YMgAlB₆(013) surface in Pmma
functional: r²SCAN
surface energy per unit area: 2.03 J m⁻²

CsRu(CN)₃(100) surface in P4bm
functional: r2SCAN+rVV10
surface energy per unit area: 0.89 J m⁻²

Mo₂Zn₃Ga(112̄3) surface in P6₃/mmc
functional: r²SCAN
surface energy per unit area: 1.89 J m⁻²

Cs₄Fe₃AuAl₃H₁₈(140) surface in P1̄, NM calculation
functional: r2SCAN+rVV10
surface energy per unit area: 0.21 J m⁻²

SOF₂(012) surface in P2₁/c
functional: r2SCAN+rVV10
surface energy per unit area: 0.17 J m⁻²

NaCdAs(100) surface in Pbca
functional: r²SCAN
surface energy per unit area: 0.54 J m⁻²

(SF₃)(BF₄) in I23, (310)-oriented surface
functional: r2SCAN+rVV10
surface energy per unit area: 0.04 J m⁻²

Na₂AlNbO₅(011) surface in Ima2
functional: r²SCAN
surface energy per unit area: 1.04 J m⁻²

Ca₂V₂O₇(001) surface in P4₁2₁2
functional: r²SCAN
surface energy per unit area: 0.67 J m⁻²

Nb₃C₂N(202̄1) surface in P6₃/mmc
functional: r²SCAN
surface energy per unit area: 2.08 J m⁻²

TiCoB₄(041) surface in Pbam, NM calculation
functional: r²SCAN
surface energy per unit area: 2.05 J m⁻²

LiMgAlO₃(103) surface in Imm2
functional: r²SCAN
surface energy per unit area: 1.09 J m⁻²

Al₃Te₅(010) surface in P2₁
functional: r²SCAN
surface energy per unit area: 0.03 J m⁻²

GdYH2O2 in Pmc21, (110) surface
functional: r²SCAN
surface energy per unit area: 0.79 J m⁻²

Sr4Bi3 in I-43d, (611) surface
functional: r2SCAN+rVV10
surface energy per unit area: 0.62 J m⁻²

Cs₂HgZn₂GeTe₆(001) surface in C2/c
functional: r²SCAN
surface energy per unit area: 0.15 J m⁻²

Li₂BaGeSe₄(110) surface in I4̄2m
functional: r2SCAN+rVV10
surface energy per unit area: 0.55 J m⁻²

W₂B₃(101̄1) surface in R3̄m
functional: r2SCAN+rVV10
surface energy per unit area: 3.29 J m⁻²

RbMnZrF₇(010) surface in Cmcm
functional: r2SCAN+U+rVV10
surface energy per unit area: 0.41 J m⁻²

Dy₉S₈F₁₁(010) surface in C2/m
functional: r2SCAN+rVV10
surface energy per unit area: 0.70 J m⁻²

Ba₂Ge(0001) surface in P6̄2m
functional: r²SCAN
surface energy per unit area: 0.49 J m⁻²

HfTiN(100) surface in Cmmm
functional: r²SCAN
surface energy per unit area: 2.22 J m⁻²

Tl₂GaGe₂Si₂BO₁₂(101) surface in I4̄
functional: r²SCAN
remark: perhaps lowered by a distortion
surface energy per unit area: 0.99 J m⁻²

LiRhPdSb(001) surface in P4/nmm
functional: r²SCAN
surface energy per unit area: 1.01 J m⁻²